Calculated properties

Within TM, AgAl4Ni2Ru (space group P4/mmm) is found to have an electronic DOS in a window of about ±0.2 eV centered on the Fermi energy of 0.475 states/eV per atom.
Within DFT (PBEsol), AlCu3Sr2 (space group Cm) is found to have an electronic DOS in a window of about ±0.2 eV centered on the Fermi energy of 0.590 states/eV per atom, a polycrystalline shear modulus in the Voigt-Reuss-Hill approximation of 18.04 GPa, a modulus of elasticity (Hill average) of 48.02 GPa, a direction-averaged Drude plasma frequency of 3.151 eV, a (ρλ)_avg over directions of 21.50 10⁻¹⁶ Ω m² and a Hill-averaged Poisson ratio of 0.331.